Compound, Symmetry, Case, Theory, Result
LiAlW2N4, Pnnm, -, DFT (r2SCAN), density 10.49 g cm⁻³; E_hull (compound itself excluded from the hull) -59 meV per atom; cohesion energy 6.07 eV/atom
trigonal Sc2HfN3, P-3m1, -, DFT (r2SCAN), G 181 GPa; Young's modulus 431 GPa
trigonal H6Si2C2O3, P321, -, hybrid DFT (HSE06), calculated band gap 6.70 eV
orthorhombic Mo16Ru19Ir18Zn27, Amm2, -, DFT (r2SCAN), atomic volume 14.1 A^3/atom
orthorhombic CoSi, Cmcm, -, DFT (r2SCAN), calculated band gap 0.00 eV
monoclinic NiGe(OH)6, P21, -, r2SCANh, calculated direct gap Eg^dir 5.15 eV; calculated fundamental gap including spin–orbit effects 5.09 eV; density 3.88 g cm⁻³; E_hull (compound itself excluded from the hull) -12 meV per atom
tetragonal Be4GeN4, P42/nmc, -, DFT (r2SCAN), atomic volume 7.9 A^3/atom
YHf2WRe5, C2221, -, DFT (r2SCAN), E_f -0.31 eV/atom
monoclinic Na2CaLa2V3O13, P21/m, "(010) surface plane, on: anion", r2SCAN+U, H adsorption energy at an anion site -2.44 eV
monoclinic K3Sc4Te8, C2/m, (001) surface plane, r2SCAN+rVV10, surface energy 0.25 J/m2
triclinic TlBi5B10O24, P-1, (001) surface plane, r2SCAN+rVV10, IE (semilocal DFT) 8.35 eV; electron affinity (semilocal DFT) 6.02 eV
SnV2Br6, P312, -, r2SCAN+rVV10, density 4.49 g cm⁻³; E_hull (compound itself excluded from the hull) 58 meV per atom; cohesion energy 3.54 eV/atom
trigonal Sc7As3S6, P-31m, -, DFT (r2SCAN), G 47 GPa; Young's modulus 115 GPa
tetragonal AcNbO4, I-4, -, r2SCAN+rVV10, calculated band gap 4.71 eV
SrY2Ga2O7, I4/mmm, -, r2SCAN+rVV10, compression modulus 165 GPa
orthorhombic TlCl3, Pnnm, (013) surface plane, r2SCAN+rVV10, IE (semilocal DFT) 8.32 eV; electron affinity (semilocal DFT) 6.61 eV
BaSi2O2N2, P21/c, -, DFT (r2SCAN), density 4.40 g cm⁻³; E_hull (compound itself excluded from the hull) -7 meV per atom; cohesion energy 6.09 eV/atom
tetragonal ZrSn3O8, P-421m, -, DFT (r2SCAN), atomic volume 12.3 A^3/atom
monoclinic LiAl5O2N4, P2/m, -, DFT (r2SCAN), atomic volume 10.7 A^3/atom
orthorhombic SrCaHf2O6, Pmc21, -, DD-RSH-CAM with spin-orbit coupling, "calculated DD-RSH-CAM direct–fundamental gap difference Eg,dir − Eg 0.00 eV"
monoclinic Bi4Cu4O4S5, P2/m, (001) surface plane, r2SCAN+rVV10, WF 6.16 eV
orthorhombic Cr2RhO6, Cmmm, -, SCAN, maximum local magnetic moment 1.85 Bohr magnetons; saturation magnetization 0.44 T; absolute DOS spin polarization at EF 39 %; FM stabilisation energy against the most favourable competing order 33 meV per magnetic atom
LaAcCoAlO6, P42/mmc, -, DFT (r2SCAN), compression modulus 210 GPa
trigonal Sr3Te2S, P-3m1, -, r2SCAN+rVV10, calculated band gap 2.00 eV
trigonal Ba6SrNi2W3O18, P-3m1, -, DFT (r2SCAN), maximum local magnetic moment 1.68 Bohr magnetons; saturation magnetization 0.00 T; FM stabilisation energy against the most favourable competing order -10 meV per magnetic atom
monoclinic GaAlIr2Te8, P2/m, -, r2SCAN+rVV10, E_f -0.29 eV/atom
cubic CuAl5O8, P4332, -, DFT (r2SCAN), compression modulus 227 GPa
triclinic Mn7CrSi16O40, P1, -, r2SCAN+U, atomic volume 9.7 A^3/atom
rhombohedral Ca2OS, R-3m, -, "the study of doping limits (r2SCAN, against HSE06's band edges)", p-type doping limit above the VBM 0.13 eV; depth of the n-type pinning level below the bottom of the conduction band -0.67 eV
RaPdSi, P21/c, -, DFT (r2SCAN), density 7.28 g cm⁻³; E_hull (compound itself excluded from the hull) 32 meV per atom; cohesion energy 4.07 eV/atom; density of states at the Fermi energy 0.39 per eV per atom
Mg13Cd4Al12, I-43m, -, DFT (r2SCAN), density 3.14 g cm⁻³; E_hull (compound itself excluded from the hull) 66 meV per atom; cohesion energy 2.38 eV/atom; density of states at the Fermi energy 0.30 per eV per atom
monoclinic AlTi3SiN6, P21/m, -, DFT (r2SCAN), density 4.21 g cm⁻³; E_hull (compound itself excluded from the hull) 97 meV per atom; cohesion energy 6.20 eV/atom; density of states at the Fermi energy 0.17 per eV per atom